Computed values

## single Ti atom adsorbed at an A-type, square-microfaceted step of Hf(0001)
RPBE results
remark: the same calculation in r2SCAN+rVV10 missed its lab check on barriers; the slab's magnetism may be an artefact
hopping activation energy on the upper side of the step, on the terrace: 0.100 eV
edge-diffusion activation barrier at the lower step edge (hop mechanism): 0.470 eV
hopping barrier for interlayer transport down the step, measured from the upper-edge site: 1.321 eV
E_ES (hopping), descent saddle relative to terrace saddle: 1.222 eV
activation energy for step descent via the exchange mechanism, starting at the upper edge: 0.769 eV
Schwoebel barrier for exchange at the step edge (descent saddle less terrace saddle): 0.669 eV

## a single Rh adatom at a B step (with a triangular microfacet) of Pd(111)
GGA-PBEsol results
remark: the same calculation in r2SCAN+rVV10 missed its lab check on barriers; the adatom is metastable, as it's lower once it enters or rearranges the surface
hopping activation energy on the upper side of the step, on the terrace: 0.093 eV
edge-diffusion activation barrier at the lower step edge (hop mechanism): 0.512 eV
hopping barrier for interlayer transport down the step, measured from the upper-edge site: 0.773 eV
E_ES (hopping), descent saddle relative to terrace saddle: 0.667 eV
activation energy for step descent via the exchange mechanism, starting at the upper edge: 0.077 eV
Schwoebel barrier for exchange at the step edge (descent saddle less terrace saddle): -0.030 eV